First-principles data

An O atom (bonded to 3 In and 1 Zn; 3.68 Å from the defect) at interstitial H (charge -1; as a hydroxyl; nearest metals Ga at 2.3 Å, Zn at 2.5 Å, Zn at 2.6 Å, In at 3.0 Å and Zn at 3.1 Å) in melt-quenched amorphous InGaZnO4 (quench rate 3 K/ps) was studied in HSE06 on r2SCAN geometries (remark: such values missed their lab check; a learned potential made the glass; it may ionize in a larger cell; metals trap two of the electrons, and in HSE06 such forms are almost never as stable as charge +1), where its ¹⁷O quadrupolar coupling constant C_Q equals -2.26 MHz.